DFT results

1. bare Mo(110) versus α-cristobalite SiO2(101) with 4.9 NH2 per nm², initial uptake of MoCl5 with no inhibitor, precursor pressure at the surface 10 Pa: transition-state theory on r2SCAN+rVV10 (no better than guessing on published processes) (remark: this method missed its lab check on sticking probabilities; first steps on ideal surfaces, not a film's selectivity; the slab has a lower form; this approach missed its lab check on selectivity; uptake on Mo(110) may be too high) log10 of the uptake rate on Mo(110) over that on aminated cristobalite (250 °C) 0.0, log10 of the uptake rate on Mo(110) over that on aminated cristobalite (400 °C) 0.0, log10 of the uptake rate on Mo(110) over that on aminated cristobalite (550 °C) 0.1
2. the gas-phase ligand exchange TaI5 + SiH3N(CH3)2 → Ta(N(CH3)2)I4 + SiH3I: PBE0-D3(BJ)//ωB97X-D3(BJ) (remark: not checked against measurements) 298 K reaction enthalpy -41.5 kJ/mol
3. non-crystalline InGaZnO4 formed by cooling at 3 kelvin per picosecond, Ga atom (bonded to 4 O; 3.46 Å from the defect) at an O vacancy (charge +2; the missing O was bonded to 2 In and 1 Zn; nearest metals In at 2.2 Å, Zn at 2.5 Å, Ga at 2.9 Å, In at 3.4 Å and Zn at 3.5 Å): r2SCAN (remark: such values missed their lab check; a learned potential made the glass) nuclear quadrupole coupling constant C_Q of ⁷¹Ga -17.2 MHz, asymmetry parameter of the nuclear quadrupole interaction 0.32
4. perovskite SrTiO3 with 1 In and 1 Ta both substituting for Ti per 4 formula units, lowest-energy config. found, stress = 0, SG P1, pseudocubic a ≤ b ≤ c: PBEsol (remark: not checked against measurements; omits the quantum motion that keeps real SrTiO3 non-polar; includes local shifts around the defects) average a-axis polar displacement of titanium atoms 0.093 Å, mean polar displacement Δ_Ti along b 0.095 Å, average polar shift of Ti in the c direction 0.014 Å
5. substitutional Mo on the Si site at the (112)[1-10] symmetric tilt grain boundary of C11b MoSi2, 1.22 at/nm² of solute: r2SCAN nearest-neighbor Mo-Si distance (shortest) 2.39 Å, minimum Mo–Mo separation 2.59 Å, q_Bader(Mo solute) 0.36 e, normal expansion relative to the clean grain boundary 0.02 Å
6. in-layer molybdenum interstitial in freestanding single-layer 2H-MoS2 biaxially compressed by 2%: rev-vdW-DF2 (remark: the same atoms are lower as another defect; such values missed their lab check) (+/0) thermodynamic transition level above the valence band edge 0.02 eV, (+/0) thermodynamic transition level below the conduction band edge 1.79 eV, vacuum-aligned ε(+1/0) -6.04 eV, (0/-) thermodynamic transition level above the valence band edge 1.99 eV, (0/-) thermodynamic transition level below the conduction band edge -0.18 eV, vacuum-aligned ε(0/-1) -4.08 eV
7. (101)-oriented α-cristobalite SiO2 with a single-silanol surface concentration of 4.9 × 10¹⁴ cm⁻², Mo atom (in C8H19MoN2O; bonded to 2 N and O, and to O of the surface) of the adsorbed product of the step O-Mo(NtBu)2(NMe2)* + H2O → O-Mo(NtBu)2(OH)* + HNMe2 (earlier: Mo(NtBu)2(NMe2)2 binds at O-H and loses NMe2 as HNMe2), surface coverage 0.61 nm⁻²: PBEsol ΔSCF on r2SCAN+rVV10 geometries (remark: its lab check passed, but had no case like this; its calibration, in a metal, may not carry over; the product may have lower forms; less sure for a transition metal in a compound) Mo 3d5/2 BE (vs. E_vac of the adsorbate-free surface, one-point calibration to experiment) 236.39 eV
8. bare W(110) slab, MoOF4 adsorbed on a full inhibitor layer of butanethiol (bound by BuSH → C4H9* + S* + ½ H2; 2.7 per nm²), 1.48 nm² surface unit cell, gas-phase pressure of 10 Pa: transition-state theory on rev-vdW-DF2//r2SCAN+rVV10 (remark: not checked against measurements; the inhibitors move aside, over an unknown barrier; with estimated vibrations) log10 of the equilibrium fractional coverage by the intact molecule at 400 °C, ignoring reactions 0.0